Task: estimate the r²SCAN+rVV10 result for K3PS4 (space group Pnma).
Answer: electron density-of-states effective mass 3.0 m_0, effective density of states in the conduction band at room temperature 1.3e+20 cm⁻³, CB1–CB2 separation 0.00 eV, effective mass (holes) 2.2 m_0, hole DOS mass mdh 1.9 m_0 and valence-band effective DOS at room temperature 6.8e+19 cm⁻³

Q: What does r2SCAN give for Rb3Li2AuF9 (space group P-3m1)?
A: The electron density-of-states effective mass is 6.1 m_0, the effective density of states in the conduction band at room temperature is 3.8e+20 cm⁻³, the energy of the next same-spin conduction band above the lowest conduction band is 0.37 eV, the hole DOS mass mdh is 19 m_0, the valence-band effective DOS at room temperature is 2.2e+21 cm⁻³ and the energy separation to the next valence band of the same spin is 0.71 eV.

Task: estimate the r²SCAN+U result for MgTiF5 (space group C2/c, No. 15).
Answer: electron density-of-states effective mass 30 m_0, effective density of states in the conduction band at room temperature 4.1e+21 cm⁻³, energy of the next same-spin conduction band above the lowest conduction band 0.12 eV, hole DOS mass mdh 32 m_0 and valence-band effective DOS at room temperature 4.6e+21 cm⁻³

Task: estimate the r2SCAN result for Li2MgSi (space group P-43m).
Answer: electron density-of-states effective mass 1.5 m_0, effective density of states in the conduction band at room temperature 4.5e+19 cm⁻³, CB1–CB2 separation 0.00 eV, effective mass (holes) 0.28 m_0, hole DOS mass mdh 2.0 m_0 and valence-band effective DOS at room temperature 7.1e+19 cm⁻³